We ran Meep, on r2SCAN with the gap of HSE06 on ZnInGaTe₄ (No. 82) and found that its wire-grid extinction ratio at 193 nm is 20.6 dB and its wire-grid transmittance at 193 nm is 31 %.
We ran r²SCAN on ZrTi3 (P63/mmc) and found that its bulk modulus is 109 GPa.
When ScIn₃S₆ (No. 141) (temperature: 900, bands: hse06, carriers: holes, doping: 19) is calculated with derived from AMSET without the carriers' screening of phonons (r2SCAN's bands fitted to HSE06's, with spin-orbit coupling), and from the phonons' Boltzmann equation (r2SCAN+rVV10), the peak figure of merit with holes at 900 K for the lattice scaled from 300 K is 0.347.
We ran r²SCAN on SrSc2S4 (Pnma) and found that its magnetic moment is 0.0 μB per atom.
When a (010)-oriented GaAlO₃ surface (No. 33) is calculated with r²SCAN, the ionization energy is 7.4 eV.
When Cu3PS4 (Pmn21) is calculated with HSE06+D3, the formation energy is -0.4 eV per atom.
We ran r2SCANh on calcite-type GaBO3 (R-3c) and found that its calculated least direct gap is 6.14 eV, its calculated band gap with spin-orbit coupling is 6.13 eV, its density is 5.03 g/cm³ and its energy above competing phases is -31 meV/atom.
When maslovite (BiPtTe) is calculated with r²SCAN, the magnetic moment is 0.0 μB per atom.